Task: estimate the HSE06 result for Cl6TaTl in C2/c.
Answer: calculated bandgap 3.79 eV

Task: estimate the HSE06 result for Gd6O12Pu in R-3.
Answer: calculated bandgap 2.75 eV

Q: What does HSE06 give for CdN3O6Rb in R3?
A: The calculated bandgap is 4.19 eV.

Q: What does HSE06 give for AuCo4Ta in F-43m?
A: The calculated bandgap is 0.00 eV.

Task: estimate the HSE06 result for LuCuB5O10 in Ibam.
Answer: calculated bandgap 4.41 eV

Q: What does r2SCAN+rVV10 give for Br8H2KOs in P-1?
A: The calculated bandgap is 0.87 eV.

Task: estimate the r2SCAN result for Au8GaZn5 in I-4.
Answer: calculated bandgap 0.00 eV

Q: What does r2SCAN+rVV10 give for PuRb4Te8U3 in R-3m?
A: The calculated bandgap is 0.00 eV.

Q: What does HSE06 give for C24H24N10O2Pd in P-1?
A: The calculated bandgap is 2.94 eV.

Q: What does r2SCAN give for Ir6TiZr5 in C2/m?
A: The calculated bandgap is 0.00 eV.

Task: estimate the r2SCAN+rVV10 result for O2P in P21/m.
Answer: calculated bandgap 5.13 eV

Task: estimate the HSE06 result for K2VSe3 in P-1.
Answer: calculated bandgap 2.13 eV